First-principles data

formula	case	theory	remark	stable charge across the gap of Si0.75Ge0.25 [e]
Sb on Si's site near the interface of pseudomorphic Si0.75Ge0.25 on Si(001)	2.0 Å into the Si from interface 1, at a site bonded to 4 Si	HISS	one site in one model; shallow levels aren't counted	1
a Si dangling bond (backed by two Si and one O) with added NH2 near the interface of SiO2 on Si0.75Ge0.25(001) strained to Si	0.8 Å into the Si0.75Ge0.25 from interface 2	hybrid DFT (HSE06)	one site in one model; shallow levels aren't counted; a lower structure may be missing; its depth differs with its charge	0.00